Calculated properties

Within r²SCAN shifted to the HSE06 gap, NbSbO4 (space group Pna2_1) is found to have an onset of direct absorption at 1 per μm of 3.82 eV, a computed onset above band gap of 0.10 eV, an onset of direct absorption at 10 per μm of 3.94 eV, a direct absorption at 589 nm of 0.00 per μm and an efficiency of an ideal solar cell 0.5 μm thick by direct absorption of 0.2 %.